DFT results

Task: estimate the DFT (r2SCAN) result for an O atom (bonded to 1 In, 1 Ga and 1 Zn; 3.44 Å from the defect) at an O vacancy holding one H (charge -1; as H on metal; the missing O was bonded to 1 In, 1 Ga and 1 Zn; nearest metals Ga at 1.8 Å, Zn at 2.1 Å, In at 2.3 Å, Zn at 2.9 Å and Zn at 3.2 Å) in low-density a-InGaZnO4 model with ρ = 5.24 g·cm⁻³ (remark: such values missed their lab check; a learned potential made the glass; it may ionize in a larger cell; metals trap two of the electrons, and in HSE06 such forms are almost never as stable as charge +1).
Answer: electric quadrupole coupling constant C_Q of the O-17 nucleus 3.82 MHz and asymmetry parameter η of the electric field gradient tensor 0.58